Simulation summary

| Formula | Space group | Method | Result |
|---|---|---|---|
| Ca3Cu8Ga | R3m | r²SCAN | interband ε2 (0.5 eV) 117; interband ε2 (0.75 eV) 89; interband ε2 (1 eV) 47; interband ε2 (1.25 eV) 29; interband ε2 (1.5 eV) 17; interband ε2 (2 eV) 14 |
| Cu2Si | Cmmm, #65 | r²SCAN | interband ε2 (3 eV) 14; interband ε2 (5 eV) 7.1 |
| Fe3GaAl | R-3m | r²SCAN | interband ε2 (3 eV) 11; interband ε2 (5 eV) 7.8 |
| Ag3Au2Ca2 | C2/m, #12 | r²SCAN | interband ε2 (3 eV) 4.6; interband ε2 (5 eV) 4.6 |